First-principles data

Q: What does PBEsol give for VSrAsO6 (P312, trigonal)?
A: The bulk modulus B0 is 112 GPa.

Task: estimate the rVV10 result for Ga3Hg3TeSe2I3 (P31m, trigonal).
Answer: bulk modulus B0 25 GPa

Task: estimate the PBEsol result for AlIn3AsSb3 (P3m1, trigonal).
Answer: bulk modulus B0 48 GPa

Task: estimate the PBEsol result for KNaZn2Sb2 (P-3m1).
Answer: bulk modulus B0 29 GPa

Task: estimate the HISS result for B3P2N (P3m1, trigonal).
Answer: bulk modulus B0 217 GPa

Q: What does PBEsol give for Sn2TaTi3 (P-3m1, trigonal)?
A: The bulk modulus B0 is 138 GPa.

Q: What does PET-OMat-S (machine-learned potential) give for BiTlNa2I4Br2 (P1, triclinic)?
A: The bulk modulus B0 is 12 GPa.

Task: estimate the MACE-MPA-0 (machine-learned potential) result for Sc2GeS (P63/mmc, hexagonal).
Answer: bulk modulus B0 69 GPa

Task: estimate the PBEsol result for ZnBeTeS (Cm, monoclinic).
Answer: bulk modulus B0 67 GPa

Task: estimate the PBEsol result for ZrPtSi (Pnma).
Answer: bulk modulus B0 200 GPa

Q: What does PBEsol give for delafossite CuYO2 (R-3m, rhombohedral)?
A: The bulk modulus B0 is 127 GPa.

Task: estimate the LDA result for KRb2CsH4 (Cmmm, orthorhombic).
Answer: bulk modulus B0 18 GPa

Q: What does HSE06 give for PtLa2S (R-3m, rhombohedral)?
A: The bulk modulus B0 is 71 GPa.

Q: What does PBEsol give for Cu3Nb4 (P6/mmm, hexagonal)?
A: The bulk modulus B0 is 188 GPa.

Task: estimate the PBEsol result for MoRhPt (I4mm).
Answer: bulk modulus B0 285 GPa

Task: estimate the r2SCAN result for CoB (P63/mmc).
Answer: bulk modulus B0 301 GPa